Simulation summary

[DFT-HSE06] SnGe8Pb3 in Pmm2, at 1.5 GPa: density of electronic states g(E) within roughly 0.4 eV on either side of the Fermi level = 0.114 states/eV per atom
[DFT-r2SCAN] Ba2Mn4Pb3Ge in Amm2 (remark: not the ground state): density of electronic states g(E) within roughly 0.4 eV on either side of the Fermi level = 0.354 states/eV per atom, spin polarisation near the Fermi level = 10.09 %, ω_max(Γ) of the simulation cell = 209.0 cm-1, largest local magnetic moment (spin contribution) = 4.185 μB
[r2SCAN+rVV10] HfMg5 in P2/m: density of electronic states g(E) within roughly 0.4 eV on either side of the Fermi level = 0.577 states/eV per atom
[DFT (LDA)] TiCrSn2O8 in Immm: density of electronic states g(E) within roughly 0.4 eV on either side of the Fermi level = 0.227 states/eV per atom, spin polarisation near the Fermi level = 99.78 %, largest local magnetic moment (spin contribution) = 2.129 μB